First-principles data

We ran HISS on interstitial-type H defect near the boundary of non-crystalline Al2O3 on non-crystalline SiO2 (on the a-Al2O3 side, 1.5 Å from interface 1, bonds: 1 O at charge +1, 2 Al at charge -1) (remark: one site in one model; a metastable level in HSE06; the H stays a proton, with its electrons on the stack's own atoms; its depth differs with its charge; the same calculation in HSE06 missed its lab check) and found that its E(+1/0) − E_V, with E_V of amorphous Al2O3 is 6.17 eV and its E(0/-1) − E_V, with E_V of amorphous Al2O3 is 2.79 eV.